Crystal, Space group, System, Functional, Result
Co2PdNi, P-6m2, "neutral C interstitial, 36-atom cell", PBEsol, density of states within about 0.4 eV of the Fermi energy 1.136 states/eV per atom; spin polarization near the Fermi level -64.05 %; largest on-site spin moment 1.826 μB
ScAg2In4, No. 123, "cadmium on the indium site (Cd_In), 1 in every 16 substituted", HSE06, density of states within about 0.4 eV of the Fermi energy 0.320 states/eV per atom
Sc3AsTe, No. 11, "bismuth on the scandium site (Bi_Sc) (12-fold site), 1 in every 18 substituted", r2SCAN+SOC, density of states within about 0.4 eV of the Fermi energy 0.700 states/eV per atom
Nb4O5, No. 137, -, r2SCAN+SOC, density of states within about 0.4 eV of the Fermi energy 0.298 states/eV per atom
CaAl4, No. 139, "lanthanum on the calcium site (La_Ca), 1 in every 9 substituted", AM05, density of states within about 0.4 eV of the Fermi energy 0.366 states/eV per atom
Mg3ZrAu2, No. 26, -, PBEsol, density of states within about 0.4 eV of the Fermi energy 0.514 states/eV per atom; Voigt–Reuss–Hill shear modulus 27.48 GPa; polycrystalline Young's modulus (Hill) 73.45 GPa; isotropic Poisson ratio (VRH) 0.336; isotropic aggregate V_P 3.690 km/s; transverse sound velocity v_t of the polycrystalline aggregate 1.832 km/s
MgLaCuGa, No. 216, "indium on the magnesium site (In_Mg), 1 in every 8 substituted", PBEsol, density of states within about 0.4 eV of the Fermi energy 0.440 states/eV per atom
SnCoGe, No. 216, -, LDA, density of states within about 0.4 eV of the Fermi energy 0.602 states/eV per atom
U3Fe2PtGa3, P-6, -, PBEsol+SOC, density of states within about 0.4 eV of the Fermi energy 1.679 states/eV per atom; largest on-site spin moment 0.911 μB; magnitude of the largest atomic orbital magnetic moment 0.894 μB; formation energy referenced to the P-62m phases of UPtGa and UFeGa 6.720 meV per atom
Hf5Zr2C3N4, Cm, "O substituting for N (site 3 of 4), 1 in 12", PBEsol, density of states within about 0.4 eV of the Fermi energy 0.245 states/eV per atom
β-GaTe, -, "phosphorus on the tellurium site (P_Te), 1 in every 16 substituted", rVV10, density of states within about 0.4 eV of the Fermi energy 0.112 states/eV per atom
LaNi2In, No. 51, "magnesium on the indium site (Mg_In), 1 in every 8 substituted", HISS, density of states within about 0.4 eV of the Fermi energy 0.382 states/eV per atom
NbTi2Mo2S10, No. 8, -, HSE06+D3(BJ), density of states within about 0.4 eV of the Fermi energy 0.298 states/eV per atom
Ru5Pt, No. 189, "neutral ruthenium on the platinum site (Ru_Pt), simulation box of 36 atoms", mBEEF, density of states within about 0.4 eV of the Fermi energy 0.863 states/eV per atom
SrRhGe2Si, No. 107, -, HISS, density of states within about 0.4 eV of the Fermi energy 0.297 states/eV per atom
Co3PtCu4, No. 10, "neutral platinum on the cobalt site (Pt_Co) (next to 6 Co, 4 Cu and 2 Pt), simulation box of 32 atoms", r2SCAN+rVV10, density of states within about 0.4 eV of the Fermi energy 0.641 states/eV per atom; spin polarization near the Fermi level -55.29 %; cell spin magnetic moment 22.14 μB; largest on-site spin moment 2.030 μB
Zr3Pd2Zn7, No. 12, "tungsten on the zirconium site (W_Zr) (15-fold site), 1 in every 9 substituted", r2SCAN+SOC, density of states within about 0.4 eV of the Fermi energy 0.703 states/eV per atom
Nb3S4, No. 176, "tin on the niobium site (Sn_Nb), 1 in every 12 substituted", SG4, density of states within about 0.4 eV of the Fermi energy 0.406 states/eV per atom
Mg9Si5, P63/m, "Li substituting for Mg (4-fold site), 1 in 18", optPBE-vdW, density of states within about 0.4 eV of the Fermi energy 0.220 states/eV per atom
TiMoGe4, No. 12, -, optB86b-vdW, density of states within about 0.4 eV of the Fermi energy 0.397 states/eV per atom
TiCoGe, Pnma, "Al substituting for Ge, 1 in 8", r2SCAN+SOC, density of states within about 0.4 eV of the Fermi energy 0.690 states/eV per atom
Sc4C2Bi, No. 166, "tungsten on the scandium site (W_Sc) (site 2 of 2), x_W = 6.25%", LDA, density of states within about 0.4 eV of the Fermi energy 0.649 states/eV per atom
HfTiCr4, F-43m, "neutral Hf-on-Cr antisite, 24-atom cell", PBEsol, density of states within about 0.4 eV of the Fermi energy 0.781 states/eV per atom
Si55PC8, No. 8, -, MS1, density of states within about 0.4 eV of the Fermi energy 0.090 states/eV per atom